Calculated properties

When the band of the umbrella of GeH3 bonded to Ge (mixed with the umbrella of GeH3 bonded to Si; one mode per cell) at the reacting site after the step Ge2H6(g) → GeH3* + GeH3* (at neighbouring atoms of two dimers in one row (bare Si and bare Ge)) on (001) face of silicon (2×1 structure, rest of the surface covered with H) (2.4 nm² cell) is calculated with GGA-PBEsol (remark: not checked against measurements; the product may have lower forms; rough, from few k-points), the IR intensity per cell summed over both in-plane directions is 12 km/mol.